First-principles data

The reaction Ge-Ge + H2 → Ge-H + H-Ge of one molecule with one Ge-Ge bond in amorphous GeSe (at one 2.5 Å bond picked for a low product, with the attacked Ge bonded to 3 Se and 1 Ge, and the leaving Ge to 4 Ge at angles of 82°, 107° and 112° to the bond, before the molecule comes) was studied in r2SCAN+rVV10 (remark: a learned potential made the glass), where its Bader charge of the attacked Ge equals 0.71 e and its Bader charge of the leaving Ge equals 0.08 e.